DFT results

At the r2SCAN with HSE06 band edges level, Al on Mg's site in Cu2MgSiSeS3 (space group Cm) shows a FWHM at 300 K of the luminescence from hole capture by a centre of charge 0 of 0.35 eV.

At the r2SCAN with HSE06 band edges level, Nb replacing W in Ac1 O6 Tm1 W1 (space group P312) shows a luminescence band width at 300 K for capture of an electron by the defect with charge 0 of 0.69 eV.